Simulation summary

[MACE-MPA-0 (machine-learned potential)] CaHfAs2 in R-3m, +1% biaxial strain in (0001), no Poisson relaxation: E_strain = 2.383 meV atom⁻¹, direction-averaged in-plane stress σ_ip (positive for tension) = 1.632 GPa
[GFN1-xTB (tight binding)] ordered Ge0.8Si0.2 in Imma, -2% (010) biaxial strain: E_strain = 7.892 meV atom⁻¹, direction-averaged in-plane stress σ_ip (positive for tension) = -2.515 GPa
[DFT-PBE] TlO4Cl in F-43m, +3% (001) biaxial strain: E_strain = 1.201 meV atom⁻¹, direction-averaged in-plane stress σ_ip (positive for tension) = 0.419 GPa
[PET-OMAD-S (machine-learned potential)] ScTaMo2 in P2/m, -1% (001) biaxial strain: E_strain = 2.348 meV atom⁻¹, direction-averaged in-plane stress σ_ip (positive for tension) = -2.331 GPa
[PET-OMat-S (machine-learned potential)] chalcopyrite silver gallium disulfide in I-42d, +3% (001) biaxial strain: E_strain = 6.752 meV atom⁻¹, direction-averaged in-plane stress σ_ip (positive for tension) = 1.691 GPa
[GFN1-xTB (tight binding)] SnSi2Ge3 in Imm2, uniaxially strained by +1% along [001]: E_strain = 0.502 meV atom⁻¹, uniaxial stress σ (positive in tension) = 0.671 GPa
[SevenNet-0 (machine-learned potential)] Th2S3-type dititanium trioxide, +3% biaxial strain in (001), no Poisson relaxation: E_strain = 23.26 meV atom⁻¹, direction-averaged in-plane stress σ_ip (positive for tension) = 12.74 GPa
[DFT-r2SCAN] WMo2N3 in P-6m2, +2% (11-20) biaxial strain (remark: doubtful): E_strain = 18.32 meV atom⁻¹
[PET-OMat-S+D3(BJ) (machine-learned potential)] wurtzite GaAs in P63mc, -2.4% biaxial strain in the (0001) plane: E_strain = 13.67 meV atom⁻¹, direction-averaged in-plane stress σ_ip (positive for tension) = -4.097 GPa
[EAM (force field)] Fe2Co2PtNi in Amm2, -2% (001) biaxial strain: E_strain = 4.415 meV atom⁻¹, direction-averaged in-plane stress σ_ip (positive for tension) = -2.926 GPa
[GFN1-xTB (tight binding)] AlB4N5 in R3m, -2% (10-10) biaxial strain: E_strain = 12.68 meV atom⁻¹, direction-averaged in-plane stress σ_ip (positive for tension) = -15.15 GPa
[DFT (LDA)] ordered Sn0.1Si0.4Ge0.5 in I-4m2, -3.6% (001) biaxial strain: E_strain = 28.81 meV atom⁻¹, direction-averaged in-plane stress σ_ip (positive for tension) = -6.109 GPa